Simulation summary

Calculations on the point defect Ti_Al (q = 0) in Al1 Mn2 Ti1 in Fm3̄m (32-atom host supercell, chemical potentials taken from the elemental phases) with PET-OMat-S (machine-learned potential) yield a ΔE_f of 0.28 eV.
Calculations on In1 Nb8 in I4/mmm with PET-OMAD-S (machine-learned potential) yield a volume of 18.0 Å3/atom.
Calculations on F1 Mn1 O3 Sr2 in P4/nmm with r2SCAN (remark: not the ground state) yield a heat of formation of -3.01 eV/atom.
With r2SCAN, we obtain for Bi2 O8 Ru1 Ti1 in Amm2 a heat of formation of -1.67 eV/atom.
With r2SCAN+rVV10, we obtain for a two-dimensional structure of Pt1 S3 Se7 Sn4 in Cm (1-layer slab) a calculated minimum direct band gap of 1.235 eV.
Calculations on the point defect As_P in a sheet of Al1 Na1 P2 Se6 (25% As-doped) with evGW0@r2SCAN yield a calculated largest gap near E_F of 4.075 eV and a calculated HOMO-LUMO energy gap ΔE_HL of 4.075 eV.
With r2SCAN, we obtain for Ag2 Ba2 Mg1 in P4/mbm an electronic DOS in a window of about ±0.4 eV centered on the Fermi energy of 0.699 states/eV per atom.
Calculations on Cu2 Pd5 Sb1 in Fmmm with PBEsol+DMFT yield a largest long-lived d-shell local moment in the paramagnetic state of 0.023 Bohr magnetons and a maximum instantaneous local moment of a d shell of 0.637 Bohr magnetons.
With rev-vdW-DF2, we obtain for the point defect Ti_Hf (13-fold site) in Hf4 Rh1 Zn1 in P4/mmm (1 in every 16 substituted) (remark: doubtful: it includes the strain energy of another functional's geometry) an energy of substitution of 0.20 eV.
With r2SCAN, we obtain for the (001) surface of Rh1 Ta1 in Pmma (d_slab = 14.3 Å) a WF of 4.50 eV.
With LDA, we obtain for Al1 C1 Ta2 in Cmcm an electronic DOS in a window of about ±0.4 eV centered on the Fermi energy of 0.339 states/eV per atom.
Calculations on the point defect Cu_Au (q = 0) (next to 3 Au) in Au3 Cu1 La2 in Pmm2 (24-atom host supercell, chemical potentials taken from the elemental phases) with r2SCAN+SOC (remark: doubtful: it includes the strain energy of another functional's geometry) yield a ΔE_f of 0.98 eV.
Calculations on a (100)-oriented film of Au2 Pd1 Sn6 (thickness: approx. 10 Å, indexing: ordered cell, substitution: In for outermost Sn) with r2SCAN yield a calculated band-gap energy of 0.00 eV.
With revM06, we obtain for the point defect Te_Se (q = 0) in Cd4 Mn1 Se4 Te1 in I4̄ (supercell size: 30 atoms) a calculated largest gap near E_F of 3.125 eV, a calculated HOMO-LUMO energy gap ΔE_HL of 3.125 eV, a net magnetic moment of the simulation cell (spin only) of 15 Bohr magnetons and a maximum site-projected spin moment of 4.560 Bohr magnetons.
With r2SCAN, we obtain for the point defect Li_Si in Fe3 Si1 in Fm3̄m (1 in every 8 substituted) (remark: doubtful) a net magnetic moment of the simulation cell (spin only) of 54.77 Bohr magnetons.
With PET-MAD-S 1.6 (machine-learned potential), we obtain for As1 Ba2 H2 Mg2 P1 in P31m a speed of sound (shear waves, polycrystal) of 2.548 km s⁻¹ and an elastic-constant Debye temperature T_D of 299.7 K.
With HSE06, we obtain for the point defect V_P (q = 0) (site 1 of 4) in Al3 N1 P2 in P3m1 (48-atom host supercell, chemical potentials taken from the elemental phases) (remark: doubtful: it includes the strain energy of another functional's geometry) a ΔE_f of 3.16 eV.
Calculations on the (112̄0) surface of Ag3 Ni3 Sn2 in R3̄m (d_slab = 6.5 Å) with r2SCAN+rVV10 (remark: doubtful) yield an electronic DOS in a window of about ±0.2 eV centered on the Fermi energy of 0.483 states/eV per atom.
With r2SCAN, we obtain for the point defect Bi_Sn in Au1 Sn2 in C2/c (1 in every 16 substituted) an electronic DOS in a window of about ±0.4 eV centered on the Fermi energy of 0.420 states/eV per atom.
With r2SCAN, we obtain for the point defect Lu_U in Si3 U1 in Pm3̄m (1 in every 8 substituted) a lattice parameter a of 4.008 Å, a mean distance between the dopant and its 12 nearest neighbours of 2.829 Å and an atomic volume change ΔΩ/Ω_0 of 0.050 %.
With rSCAN, we obtain for Pd2GaS3 in Cm an electronic DOS in a window of about ±0.4 eV centered on the Fermi energy of 0.300 states/eV per atom.
Calculations on Br2 Cs1 I1 in R3̄m with WC (remark: doubtful: it includes the strain energy of another functional's geometry) yield a heat of formation of -1.15 eV/atom.
Calculations on Co7 Fe1 Ti8 in Cmmm (intermediate defect pair) with r2SCAN+rVV10 (remark: doubtful: it includes the strain energy of another functional's geometry) yield a defect–defect interaction energy (negative if attractive) of 0.009 eV.
Calculations on a neutral Nb vacancy (site 2 of 3) in Ta3Nb5 in P4/mmm (32-atom cell, Nb-rich) with MACE-MPA-0 (machine-learned potential) yield a ΔE_f of 2.70 eV.